DFT results

Compound & Case & Theory & Remark & Result \\
\hline
a-InGaO (In:Ga = 3:1) & O atom (of a hydroxyl; neighbours Ga at 1.92 Å (which has 5 O), In at 2.14 Å (6 O), In at 2.25 Å (6 O); H at 1.021 Å; 1.02 Å from the defect) at interstitial H (charge +1; as a hydroxyl; nearest metals Ga at 2.4 Å, In at 2.5 Å, Ga at 2.5 Å, In at 2.5 Å and In at 2.6 Å), spectrum broadened by 1 eV, photon energies calibrated using the experimental ZnO peak & LAK with a full core hole on r2SCAN geometries & not checked against measurements; a learned potential made the glass; the structure isn't a minimum in HSE06 & maximum cross-section σ_max of the 1st of 4 O K-edge absorption peaks 0.68 Mb; maximum cross-section σ_max of O K-edge absorption peak 2 of 4 1.24 Mb; maximum cross-section of the 3rd of 4 peaks in the O K-edge absorption spectrum 0.47 Mb; σ_abs at the 4th of 4 O K-edge maxima 0.49 Mb \\
amorphous In-Zn oxide (In:Zn = 1:1) & O atom (neighbours In at 2.02 Å (which has 4 O), In at 2.04 Å (5 O), In at 2.27 Å (6 O)), defect-free, quenched sample 2, 1 eV broadening, energy scale calibrated to ZnO's measured peak & r2SCAN with half a core hole & not checked against measurements; a learned potential made the glass & maximum cross-section σ_max of the 1st of 4 O K-edge absorption peaks 0.95 Mb; maximum cross-section σ_max of O K-edge absorption peak 2 of 4 0.73 Mb; maximum cross-section of the 3rd of 4 peaks in the O K-edge absorption spectrum 0.88 Mb; σ_abs at the 4th of 4 O K-edge maxima 0.43 Mb \\
non-crystalline In–Ga–Zn oxide with [In]:[Ga]:[Zn] = 1:3:2 & O atom (neighbours Ga at 1.85 Å (which has 4 O), Ga at 1.86 Å (4 O), In at 2.30 Å (6 O); 2.38 Å from the defect) at an O vacancy (charge 0; the missing O was bonded to 1 In and 3 Ga; nearest metals Ga at 1.4 Å, Ga at 1.5 Å, Ga at 2.4 Å, In at 2.4 Å and Ga at 3.2 Å), spectrum broadened by 1 eV, photon energies calibrated using the experimental ZnO peak & LAK with a full core hole on r2SCAN geometries & not checked against measurements; a learned potential made the glass & maximum cross-section σ_max of the 1st of 4 O K-edge absorption peaks 1.14 Mb; maximum cross-section σ_max of O K-edge absorption peak 2 of 4 0.98 Mb; maximum cross-section of the 3rd of 4 peaks in the O K-edge absorption spectrum 0.67 Mb; σ_abs at the 4th of 4 O K-edge maxima 0.37 Mb \\
non-crystalline In–Ga–Zn oxide with [In]:[Ga]:[Zn] = 3:1:2 & O atom (of a hydroxyl; neighbours Zn at 2.01 Å (which has 5 O), Zn at 2.04 Å (4 O), Zn at 2.08 Å (5 O); H at 1.007 Å; 1.01 Å from the defect) at interstitial H (charge +1; as a hydroxyl; nearest metals Zn at 2.3 Å, Zn at 2.3 Å, Zn at 2.5 Å, In at 2.6 Å and In at 2.7 Å), spectrum broadened by 1 eV, photon energies calibrated using the experimental ZnO peak & r2SCAN with a full core hole & not checked against measurements; a learned potential made the glass & oxygen K-shell absorption cross-section σ at the spectrum's only peak 1.45 Mb \\
non-crystalline In–Ga–Zn oxide with [In]:[Ga]:[Zn] = 3:1:1 & O atom (neighbours In at 2.13 Å (which has 6 O), Ga at 2.13 Å (5 O), In at 2.16 Å (6 O), In at 2.17 Å (6 O)), sample 1, generated by quenching, no defect introduced, smeared by 1 eV, energy axis anchored to the peak position measured for ZnO & r2SCAN with half a core hole & not checked against measurements; a learned potential made the glass & maximum cross-section σ_max of the 1st of 3 O K-edge absorption peaks 0.96 Mb; maximum cross-section σ_max of O K-edge absorption peak 2 of 3 0.99 Mb; maximum cross-section of the 3rd of 3 peaks in the O K-edge absorption spectrum 0.90 Mb \\
amorphous InGaZnO4 of low density (5.53 g/cm³) & O atom (neighbours Ga at 1.80 Å (which has 4 O), Zn at 2.06 Å (4 O), In at 2.17 Å (6 O)), defect-free, quenched sample 1, 1 eV broadening, energy scale calibrated to ZnO's measured peak & LAK with a full core hole on r2SCAN geometries & not checked against measurements; a learned potential made the glass & maximum cross-section σ_max of the 1st of 2 O K-edge absorption peaks 1.03 Mb; maximum cross-section σ_max of O K-edge absorption peak 2 of 2 0.42 Mb \\
amorphous In-Ga-Zn oxide (In:Ga:Zn = 5:1:6) & O atom (neighbours Ga at 1.97 Å (which has 5 O), Zn at 2.06 Å (5 O), In at 2.11 Å (5 O), In at 2.24 Å (6 O); 2.59 Å from the defect) at an O vacancy (charge 0; the missing O was bonded to 3 In and 1 Zn; nearest metals In at 1.5 Å, Zn at 1.8 Å, In at 2.3 Å, In at 2.9 Å and Zn at 3.3 Å), 1 eV broadening, energy scale calibrated to ZnO's measured peak & r2SCAN with half a core hole & not checked against measurements; a learned potential made the glass & maximum cross-section σ_max of the 1st of 2 O K-edge absorption peaks 1.07 Mb; maximum cross-section σ_max of O K-edge absorption peak 2 of 2 0.53 Mb \\
non-crystalline In–Ga–Zn oxide with [In]:[Ga]:[Zn] = 2:1:1 & O atom (neighbours Ga at 1.84 Å (which has 4 O), Zn at 2.01 Å (4 O), In at 2.10 Å (5 O); 2.46 Å from the defect) at an O vacancy (charge +2; the missing O was bonded to 2 In and 1 Zn; nearest metals In at 2.2 Å, Zn at 2.4 Å, In at 2.4 Å, In at 3.1 Å and Zn at 3.2 Å), spectrum broadened by 1 eV, photon energies calibrated using the experimental ZnO peak & r2SCAN with half a core hole & not checked against measurements; a learned potential made the glass & maximum cross-section σ_max of the 1st of 3 O K-edge absorption peaks 1.27 Mb; maximum cross-section σ_max of O K-edge absorption peak 2 of 3 0.68 Mb; maximum cross-section of the 3rd of 3 peaks in the O K-edge absorption spectrum 0.52 Mb \\
Ga2O3 in the amorphous state & O atom (neighbours Ga at 1.85 Å (which has 4 O), Ga at 1.89 Å (4 O), Ga at 2.05 Å (5 O); 3.57 Å from the defect) at an O vacancy (charge 0; the missing O was bonded to 2 Ga; nearest metals Ga at 1.3 Å, Ga at 1.6 Å, Ga at 3.0 Å, Ga at 3.5 Å and Ga at 3.7 Å), spectrum broadened by 1 eV, photon energies calibrated using the experimental ZnO peak & r2SCAN with half a core hole & not checked against measurements; a learned potential made the glass; includes a lasting rearrangement of the glass & maximum cross-section σ_max of the 1st of 5 O K-edge absorption peaks 1.05 Mb; maximum cross-section σ_max of O K-edge absorption peak 2 of 5 0.97 Mb; maximum cross-section of the 3rd of 5 peaks in the O K-edge absorption spectrum 1.05 Mb; σ_abs at the 4th of 5 O K-edge maxima 1.05 Mb; σ_abs at the 5th of 5 O K-edge maxima 0.39 Mb \\
a-InGaO (In:Ga = 1:1) & O atom (neighbours Ga at 2.02 Å (which has 5 O), In at 2.07 Å (5 O), In at 2.10 Å (5 O)), sample 1, generated by quenching, no defect introduced, smeared by 1 eV, energy axis anchored to the peak position measured for ZnO & r2SCAN with half a core hole & not checked against measurements; a learned potential made the glass & maximum cross-section σ_max of the 1st of 5 O K-edge absorption peaks 1.03 Mb; maximum cross-section σ_max of O K-edge absorption peak 2 of 5 0.65 Mb; maximum cross-section of the 3rd of 5 peaks in the O K-edge absorption spectrum 0.80 Mb; σ_abs at the 4th of 5 O K-edge maxima 0.80 Mb; σ_abs at the 5th of 5 O K-edge maxima 0.82 Mb \\
non-crystalline In–Ga–Zn oxide with [In]:[Ga]:[Zn] = 4:2:3 & O atom (neighbours Ga at 1.85 Å (which has 4 O), Ga at 1.85 Å (4 O), In at 2.21 Å (6 O)), sample 2, generated by quenching, no defect introduced, smeared by 1 eV, energy axis anchored to the peak position measured for ZnO & r2SCAN with a full core hole & not checked against measurements; a learned potential made the glass & maximum cross-section σ_max of the 1st of 3 O K-edge absorption peaks 1.03 Mb; maximum cross-section σ_max of O K-edge absorption peak 2 of 3 1.00 Mb; maximum cross-section of the 3rd of 3 peaks in the O K-edge absorption spectrum 0.35 Mb \\
amorphous In-Ga-Zn oxide (In:Ga:Zn = 5:1:3) & O atom (neighbours Ga at 1.82 Å (which has 4 O), In at 2.18 Å (6 O), In at 2.21 Å (6 O); 2.76 Å from the defect) at an O vacancy (charge 0; the missing O was bonded to 2 In and 1 Zn; nearest metals In at 1.4 Å, In at 2.1 Å, Zn at 2.2 Å, In at 3.2 Å and Zn at 3.3 Å), 1 eV broadening, energy scale calibrated to ZnO's measured peak & LAK with a full core hole on r2SCAN geometries & not checked against measurements; a learned potential made the glass & maximum cross-section σ_max of the 1st of 2 O K-edge absorption peaks 1.42 Mb; maximum cross-section σ_max of O K-edge absorption peak 2 of 2 0.62 Mb \\
non-crystalline In–Ga–Zn oxide with [In]:[Ga]:[Zn] = 2:1:2 & O atom (of a hydroxyl; neighbours Zn at 1.97 Å (which has 5 O), In at 2.25 Å (6 O); H at 0.983 Å; 0.98 Å from the defect) at interstitial H (charge +1; as a hydroxyl; nearest metals Ga at 2.3 Å, Zn at 2.5 Å, In at 2.5 Å, Ga at 2.6 Å and Zn at 2.9 Å), spectrum broadened by 1 eV, photon energies calibrated using the experimental ZnO peak & r2SCAN with a full core hole & not checked against measurements; a learned potential made the glass & oxygen K-shell absorption cross-section σ at the spectrum's only peak 1.31 Mb \\
non-crystalline In–Ga–Zn oxide with [In]:[Ga]:[Zn] = 1:1:2 & O atom (of a hydroxyl; neighbours Zn at 2.01 Å (which has 4 O), Zn at 2.08 Å (5 O), In at 2.36 Å (6 O); H at 0.970 Å; 0.97 Å from the defect) at interstitial H (charge +1; as a hydroxyl; nearest metals Zn at 2.4 Å, Zn at 2.6 Å, Zn at 2.9 Å, In at 2.9 Å and In at 3.4 Å), spectrum broadened by 1 eV, photon energies calibrated using the experimental ZnO peak & LAK with a full core hole on r2SCAN geometries & not checked against measurements; a learned potential made the glass & maximum cross-section σ_max of the 1st of 3 O K-edge absorption peaks 1.14 Mb; maximum cross-section σ_max of O K-edge absorption peak 2 of 3 0.50 Mb; maximum cross-section of the 3rd of 3 peaks in the O K-edge absorption spectrum 0.48 Mb \\
non-crystalline In–Ga–Zn oxide with [In]:[Ga]:[Zn] = 1:2:1 & O atom (neighbours Ga at 1.85 Å (which has 5 O), Ga at 1.86 Å (4 O), Zn at 1.90 Å (4 O)), sample 4, generated by quenching, no defect introduced, smeared by 1 eV, energy axis anchored to the peak position measured for ZnO & LAK with a full core hole on r2SCAN geometries & not checked against measurements; a learned potential made the glass & maximum cross-section σ_max of the 1st of 3 O K-edge absorption peaks 1.12 Mb; maximum cross-section σ_max of O K-edge absorption peak 2 of 3 0.79 Mb; maximum cross-section of the 3rd of 3 peaks in the O K-edge absorption spectrum 0.68 Mb \\
non-crystalline In–Ga–Zn oxide with [In]:[Ga]:[Zn] = 2:2:1 & O atom (neighbours Ga at 1.87 Å (which has 4 O), Ga at 1.88 Å (4 O), Zn at 2.10 Å (5 O)), sample 2, generated by quenching, no defect introduced, smeared by 1 eV, energy axis anchored to the peak position measured for ZnO & r2SCAN with half a core hole & not checked against measurements; a learned potential made the glass & maximum cross-section σ_max of the 1st of 3 O K-edge absorption peaks 1.17 Mb; maximum cross-section σ_max of O K-edge absorption peak 2 of 3 1.11 Mb; maximum cross-section of the 3rd of 3 peaks in the O K-edge absorption spectrum 0.84 Mb \\